[r2SCAN-D4/SMD//B3LYP-D4] wet chemical oxidation of the Ge-Si bond in SiGe (cluster model GeHF2-SiH3) by aqueous H2O2, 3 further explicit waters, etchant at 1 mol/L, multistep oxidation (remark: this method missed its lab check): Gibbs energy of the third transition state relative to the separated reactants (Ge-O forms, O-O breaks and 2 H transfers, 25 °C) = 41.9 kJ/mol